Computed values

At the PBEsol level, MgHgZn2S4 [P3m1] shows a Debye temperature derived from elastic moduli of 260.7 K.

At the PBE level, a beta-tin(101) slab [I4_1/amd] (11.3 Å thick) shows a mean nearest-neighbour (NN) spacing of 2.981 Å, a z_max − z_min of the slab's atomic positions of 8.489 Å and a minimum interatomic distance of 2.972 Å.

According to r2SCAN+D3(BJ)-ATM+SOC, As substituting for S in 2H-MoS2 [P63/mmc] (under +0.75% of biaxial strain in the (0001) plane, 1 in 16) has an energy of substitution of 2.08 eV.

At the PBE level, Ta substituting for Zr in ZrCuSiAs [P4/nmm] (1-in-8 replacement) shows a cell length a of 3.657 Å, a unit-cell edge length c of 9.696 Å, an average of the 8 shortest interatomic distances from the doping site of 2.733 Å and a volume change per atom of -0.805 %.

According to PBEsol, Cd2Zn3S5 [Cm] has a calculated largest gap near E_F of 1.351 eV and a calculated ε(lowest unoccupied) − ε(highest occupied) of 1.351 eV.

According to SevenNet-l3i5 (machine-learned potential), a neutral vacant Sb site in In4SbP3 [P-43m] (32-atom simulation cell, with respect to the elemental phases) has an energy of formation of 1.76 eV.

At the PW91 level, a C54 titanium disilicide(100) slab [Fddd] (3.6 Å thick) (remark: doubtful: it includes the strain energy of another functional's geometry) shows a γ_surf of 1.85 J m⁻².

According to WC, a rock-salt lanthanum monotelluride(110) slab [Fm-3m] (13.6 Å thick) (remark: doubtful: it includes the strain energy of another functional's geometry) has a γ_surf of 0.79 J m⁻².

According to PET-OMat-S (machine-learned potential), a Mo2Ga5(100) slab [P4/mbm] (4.6 Å thick) has a γ_surf of 1.34 J m⁻².

At the r2SCAN level, the (010) surface of Na3Ag2Cl5 [Immm] (5.5 Å film) shows an ionization potential (IP) of 5.68 eV.

According to PBEsol, Al substituting for Ge in tungsten digermanide [I4/mmm] (1-in-18 replacement) has an energy of substitution of -0.47 eV.

At the PBE level, In substituting for Si (site 4 of 8) in GeSi15 [Amm2] (1-in-30 replacement) (remark: doubtful: it includes the strain energy of another functional's geometry) shows an energy of substitution of 1.30 eV.

At the r2SCAN level, Si substituting for Ge (site 2 of 2) in alpha-germanium nitride (1-in-12 replacement) (remark: doubtful: it includes the strain energy of another functional's geometry) shows an energy of substitution of -2.48 eV.

According to PBEsol, ScGaO3 [R-3] has a calculated electronic band gap of 4.18 eV.

At the PBE level, ZrGeSi2N4O2 [P1] (remark: doubtful: it includes the strain energy of another functional's geometry) shows an excess enthalpy over a mechanical mixture of Cm GeSiN2O and Cm ZrSiN2O of 23.88 meV per atom.

According to PBE+rVV10L, CoNi4Si10 [Immm] has a N(E) within ~0.4 eV of E_F of 0.238 states/eV per atom.

At the PBEsol level, SbVO4 [I-4m2] (remark: not the ground state) shows a cell volume per atom of 12.4 A^3/atom.

At the PBEsol level, AlIn3PAs3 [Pm] shows a heat of formation of -0.26 eV atom⁻¹.

At the SevenNet-l3i5 (machine-learned potential) level, Sn2Ge3Se2Te3 [Cm] shows a heat of formation of -0.22 eV atom⁻¹.

At the PBEsol level, Mn substituting for Zn (site 1 of 2) in CdZnS2 [P3m1] (1-in-8 replacement) shows a cell length a of 3.949 Å, a unit-cell edge length c of 13.07 Å, an average of the 4 shortest interatomic distances from the doping site of 2.394 Å and a volume change per atom of 0.427 %.

At the r2SCAN level, tungsten mononitride [P6_3mc] shows a N(E) within ~0.4 eV of E_F of 0.636 states/eV per atom.

At the PET-OMAD-S (machine-learned potential) level, a neutral vacant Ga site (site 2 of 2) in InGa2AlSb4 [Pmm2] (in-plane biaxial strain of -1.6%, (001)-oriented ({001} in the tetragonal setting), supercell size 32 atoms, elemental reference states) shows an energy of formation of 1.87 eV.

According to r2SCAN, cubic perovskite potassium bismuthate [Pm-3m] has a cell volume per atom of 14.8 A^3/atom.

According to optB88-vdW, rock-salt zirconium nitride has a N(E) within ~0.4 eV of E_F of 0.306 states/eV per atom.

At the PW91 level, a WOS(100) slab [Cmmm] (13.8 Å thick) shows a calculated electronic band gap of 0.00 eV.

According to r2SCAN, W substituting for Nb in YNbSe4 [P2/m] (1-in-4 replacement) has a N(E) within ~0.4 eV of E_F of 0.252 states/eV per atom.

At the PBE level, Cd substituting for Pb (next to 13 Li and 1 Pb) in Li7Pb2 [Cmmm] (1 in 8) shows a N(E) within ~0.4 eV of E_F of 0.225 states/eV per atom.

According to PBEsol, an AlCo(11-20) slab [P-6m2] (6.8 Å thick) has a γ_surf of 2.26 J m⁻².

At the r2SCAN level, a ZrTiInN(11-20) slab [P-6m2] (8.0 Å thick) (remark: doubtful: it includes the strain energy of another functional's geometry) shows a γ_surf of 1.71 J m⁻².

At the PBEsol level, N substituting for O in Ti2CO [R-3m] (1-in-7 replacement) shows a N(E) within ~0.4 eV of E_F of 0.376 states/eV per atom.

According to r2SCAN, LiSrTiH6 [F-43m] has a cell length a of 7.638 Å.

According to r2SCAN, a Ti2CrN3(001) slab [Immm] (4.4 Å thick) has a work function of 3.38 eV.